First-principles data

unsupported ultrathin film of rutile-phase GeO2 (P42/mnm) consisting of 6 cation planes parallel to (101), cell: 2×1, cell area: 46 Å², HF uptake: 2 per face per cell
functional: r2SCAN+rVV10
remark: not checked against measurements
spacing between cation layers 1 and 2 (counted from the surface, mean of both faces): 2.386 Å
spacing between cation layers 2 and 3 (counted from the surface, mean of both faces): 2.415 Å
spacing between cation layers 3 and 4 (counted from the surface, mean of both faces): 2.403 Å

amorphous In-Ga-Zn-O (In:Ga:Zn = 3:1:2), O atom (bonded to 3 In and 1 Zn; 3.94 Å from the defect) at interstitial H (charge -1; as a hydroxyl; nearest metals In at 2.5 Å, In at 2.6 Å, Zn at 2.6 Å, Zn at 2.7 Å and Zn at 2.7 Å)
functional: r²SCAN
remark: such values missed their lab check; a learned potential made the glass; metals trap two of the electrons, and in HSE06 such forms are almost never as stable as charge +1; includes a lasting rearrangement of the glass
quadrupole coupling C_Q of ¹⁷O: -2.02 MHz
field-gradient asymmetry η: 0.62

additional nickel atom in the amorphous Ta2O5 matrix, Fermi energy at midgap
functional: r²SCAN
remark: not checked against measurements; a learned potential made the glass
most stable charge state: 2 e

reactant complex of the gas-phase ligand exchange Ta((CH3)3CN)(N(CH3)2)3 + Al(CH3)2Cl → Ta((CH3)3CN)(N(CH3)2)2Cl + Al(N(CH3)2)(CH3)2, calculated as a singlet
functional: ωB97M-V//ωB97X-D3(BJ)
remark: not checked against measurements
enthalpy at 298 K relative to the separated reactants: -153.0 kJ/mol

amorphous In-Ga-Zn-O (In:Ga:Zn = 1:1:4), Zn atom (bonded to 6 O; to 5 O without the defect; 2.76 Å from the defect) at interstitial H (charge -1; as a hydroxyl; nearest metals Zn at 2.5 Å, Zn at 2.7 Å, Zn at 2.8 Å, Zn at 2.8 Å and Ga at 3.0 Å)
functional: HSE06 on r2SCAN geometries
remark: such values missed their lab check; a learned potential made the glass; metals trap two of the electrons, and in HSE06 such forms are almost never as stable as charge +1
quadrupole coupling C_Q of ⁶⁷Zn: 22.2 MHz

HfSiO4 [I41/amd], Hf-site Mn, charge +2, spin 5/2, about Cs symmetry, nucleus: O with 1 Si at 1.63 Å and 2 Hf at 2.14 to 2.24 Å, 5.12 Å from the atom with the most spin, mean of 2 alike
functional: PBEsol on HSE06 geometries
isotropic ¹⁷O hyperfine coupling a: -1.61 MHz
axial ¹⁷O hyperfine coupling b (A∥ = a + 2b): -2.65 MHz
quadrupole coupling eQVzz/h of ¹⁷O: -2.06 MHz
net spin on the atom (in its Voronoi cell): 0.081 electrons

Ta3N5 [Cmcm], Co on Ta's site, on the 4c site with 6 N neighbours at a mean 2.08 Å, with the pure elements as reservoirs
functional: r2SCAN with HSE06 band edges
remark: not checked against measurements
formation energy with Fermi level in mid gap: 6.25 eV
most stable charge with Fermi level in mid gap: 2 e

alpha-Al2O3 [R-3c], Al-site In, overall spin moment 0 μB when the defect charge is 0, 1 μB when it is -1
functional: r²SCAN
remark: one charge is never the lowest (negative U); this method missed its lab check
transition level above valence band (0/-1): 6.64 eV
transition level below conduction band (0/-1): 0.51 eV